Simulation summary

Crystal, Symmetry, Case, Method, Remark, Ti-rich activation energy for diffusion via equilibrium vacancies [eV], Si-rich activation energy for diffusion via equilibrium vacancies [eV]
titanium silicide (TiSi2), No. 70, "vacancy-assisted osmium migration, on Ti's site, paired with a vacancy of Ti, axes a < b < c, rich limits set by the pure elements or spontaneous vacancies, ignoring other compounds", r2SCAN, this method missed its lab check; diffusion in real samples may be far faster, 8.25, 6.66